crystal, space group, case, functional, result
ZrPtGa intermetallic, Pnma, -, DFT (r2SCAN), atomic volume 17.6 Å³ per atom
barium niobium fluoride (BaNbF6), P-1, -, "a learned potential, on slabs that it relaxed and DFT didn't", "average surface energy of the equilibrium crystal shape from slabs relaxed with a machine-learned potential rather than DFT 0.33 J/m2; fractional contribution of the dominant facet family to the Wulff surface area, using MLFF-relaxed rather than DFT-relaxed slabs 22 %; flatness of the Wulff polyhedron based on surface slabs relaxed only with a machine-learned force field 1.01; equilibrium crystal shape (ECS) elongation from MLFF-relaxed slabs without DFT relaxation 1.37; Wulff shape sphericity (MLIP-relaxed slabs, no DFT relaxation) 0.89"
NbAs, P-6m2, (10-10) surface, r2SCAN+rVV10, surface energy σ 2.44 J/m2
calcium germanide (CaGe), Cmcm, -, DFT (r2SCAN), theoretical density 3.81 g/cm^3; E_coh per atom 3.74 eV atom⁻¹; total density of states (TDOS) at E_F 0.346 per eV per atom